Simulation summary

- dipotassium selenate in Fddd: r²SCAN mean electron effective mass 0.59 electron masses
- alpha-strontium metasilicate in C2/c: r²SCAN mean electron effective mass 0.48 electron masses
- C22H16N2O14 in P-1: r2SCAN+rVV10 mean electron effective mass 39.00 electron masses
- ScRhZn4 in F-43m: r²SCAN mean electron effective mass 1.50 electron masses
- LiMgP in Pnma: r²SCAN mean electron effective mass 0.33 electron masses
- RbCO3 in C2/c: r²SCAN mean electron effective mass 5.80 electron masses
- Co3OF5 in P-1: r2SCAN+U mean electron effective mass 7.80 electron masses
- indium orthoarsenate in I4_1/a: r²SCAN mean electron effective mass 0.24 electron masses
- Na3CrH6 in R-3: r²SCAN mean electron effective mass 0.96 electron masses
- CsRbP3 in Fmmm: r2SCAN+rVV10 mean electron effective mass 0.68 electron masses
- Na6MoAs4 in P63mc: r2SCAN+rVV10 mean electron effective mass 2.10 electron masses
- Ce2PoO2 in I4/mmm: r²SCAN mean electron effective mass 1.50 electron masses